Simulation summary

Calculations on an O atom (bonded to 3 Ga; 2.91 Å from the defect) at an O vacancy holding one H (charge -1; as H on metal; the missing O was bonded to 3 Ga; nearest metals Ga at 1.4 Å, Ga at 1.5 Å, Ga at 2.6 Å, Ga at 2.8 Å and Ga at 3.4 Å) in amorphous Ga2O3 with HSE06 on r²SCAN geometries (remark: such values missed their lab check; a learned potential made the glass; the structure isn't a minimum in HSE06; metals trap two of the electrons) yield a quadrupole coupling C_Q of ¹⁷O of 5.93 MHz.
With HSE, we obtain for a B atom occupying a C lattice site neighboring a B atom occupying a C lattice site in 3C-carborundum (3C polytype, charge +1, spin 1/2, about Cs symmetry, nucleus: B with 4 Si at 1.94 to 2.14 Å, part of the defect and with the most spin, mean of 2 alike) (remark: probably depends on the cell's size) a quadrupole coupling eQVzz/h of ¹¹B of 2.88 MHz, a field-gradient asymmetry η of 0.55, a net spin on the atom (in its Voronoi cell) of 0.119 electrons, a net s spin on the atom (in its PAW sphere) of 0.004 electrons and a net p spin on the atom (in its PAW sphere) of 0.069 electrons.